Computed values

The initial uptake of tricarbonyl(1,3-cyclohexadiene)ruthenium with no inhibitor on bare (100)-oriented TiN relative to amorphous Si3N4 with surface group densities of 4.3 nm⁻² for NH2 and 4.3 nm⁻² for NH (precursor at 10 Pa) was studied in transition-state theory on r2SCAN+rVV10 (no better than guessing on published processes) (remark: this method missed its lab check on sticking probabilities; first steps on ideal surfaces, not a film's selectivity; one patch of a glass that a learned potential made; the slab has a lower form; this approach missed its lab check on selectivity; uptake on TiN(100) may be too high), where its log10 of the uptake rate on TiN(100) over that on Si3N4 at 150 °C equals 14.9.